Computed values

[r2SCAN+rVV10] glassy GeO₂, one NH3 molecule, at one cell's lowest site, centred 2.54 Å from the nearest atom of the undisturbed glass, closest contact H to O 1.79 Å, at rest (remark: a learned potential made the glass): harmonic wavenumber of the guest with the glass held still (highest mode) = 3520 cm-1, harmonic wavenumber of the guest with the glass held still (2nd highest mode) = 3450 cm-1, harmonic wavenumber of the guest with the glass held still (3rd highest mode) = 3290 cm-1, harmonic wavenumber of the guest with the glass held still (4th highest mode) = 1640 cm-1, harmonic wavenumber of the guest with the glass held still (5th highest mode) = 1610 cm-1, harmonic wavenumber of the guest with the glass held still (6th highest mode) = 1310 cm-1
[r2SCAN+rVV10] glassy La₂Si₂O₇, one Ne atom, at one cell's lowest site, centred 2.91 Å from the nearest atom of the undisturbed glass, closest contact Ne to O 2.92 Å, at rest (remark: a learned potential made the glass; a structure isn't fully relaxed): harmonic wavenumber of the guest with the glass held still (highest mode) = 100 cm-1, harmonic wavenumber of the guest with the glass held still (2nd highest mode) = 90 cm-1, harmonic wavenumber of the guest with the glass held still (3rd highest mode) = 60 cm-1